| formula | symmetry | system | theory | remark | result |
|---|---|---|---|---|---|
| Al3GaIn2Sb6 | Cm | - | PET-MAD-S 1.6 (machine-learned potential) | - | formation energy from the elements -0.2 eV atom⁻¹ |
| CuPt-ordered In0.5Ga0.5P | R3m | - | AM05 | doubtful: it includes the strain energy of another functional's geometry | formation energy from the elements -0.3 eV atom⁻¹ |
| Au4In2Rb(101) surface | I4/mcm | 6.0 Å thick film | PET-OMat-S (machine-learned potential) | - | surface energy 0.4 J/m² |
| CdMg4O6Zn | Pm | point defect v_O^{×} (next to 5 Mg and 1 Zn), periodic cell with 24 atoms | DFT-r2SCAN | - | average outward breathing displacement of the defect's nearest neighbours -0.017 Å; largest atomic shift in the host crystal 0.544 Å |